Calculated properties

According to r²SCAN, GdB2O4(OH) (space group P2_1/c, No. 14) has a crystal density of 3.98 g/cc, an energy above the convex hull of competing phases of 107 meV atom⁻¹ and an E_coh per atom of 6.30 eV per atom.
According to r²SCAN, PbDy4Te3 (space group Cmmm, No. 65) has a crystal density of 8.71 g/cc, an energy above the convex hull of competing phases of 7 meV atom⁻¹ and a DOS at EF of 0.35 per eV per atom.
According to r2SCAN+rVV10, Cs4SrBr6 (space group R-3c, No. 167) has a crystal density of 3.92 g/cc, an energy above the convex hull of competing phases of 11 meV atom⁻¹ and an E_coh per atom of 3.43 eV per atom.
According to r²SCAN, kagome iron monogermanide has a crystal density of 7.29 g/cc, an E_coh per atom of 4.26 eV per atom and a DOS at EF of 0.631 per eV per atom.
According to r²SCAN, K3GaO3 (space group C2/m, No. 12) has a crystal density of 3.15 g/cc, an energy above the convex hull of competing phases of -34 meV atom⁻¹ and an E_coh per atom of 3.75 eV per atom.
At the r2SCAN+rVV10 level, Tb32CdPo31 (space group Pm-3m) shows a crystal density of 9.69 g/cc, an energy above the convex hull of competing phases of 56 meV atom⁻¹ and a DOS at EF of 0.59 per eV per atom.
According to r2SCAN+U, Li2NiSnO4 (space group P2/m, No. 10) has a crystal density of 5.43 g/cc and an energy above the convex hull of competing phases of 20 meV atom⁻¹.
According to r²SCAN, Hf6CoBi2 (space group P-62m) has a crystal density of 13.45 g/cc, an energy above the convex hull of competing phases of -19 meV atom⁻¹, an E_coh per atom of 5.54 eV per atom and a DOS at EF of 0.55 per eV per atom.
At the r²SCAN level, orthorhombic beta-lithium aluminium oxide shows a crystal density of 2.72 g/cc and an E_coh per atom of 5.67 eV per atom. Measurements on it find a density of 2.685 g/cm³ (β, orthorhombic).
At the r²SCAN level, BaGe7P10 (space group P1) shows a crystal density of 3.97 g/cc, an energy above the convex hull of competing phases of 44 meV atom⁻¹ and an E_coh per atom of 3.69 eV per atom.
According to r²SCAN, CsAsSe2 (space group P2_1/c, No. 14) has a crystal density of 4.29 g/cc, an energy above the convex hull of competing phases of -12 meV atom⁻¹ and an E_coh per atom of 2.91 eV per atom.
According to r2SCAN+D4, Ta3S2 (space group I4/mmm, No. 139) (spin-paired calculation) has a crystal density of 11.46 g/cc and a DOS at EF of 0.35 per eV per atom.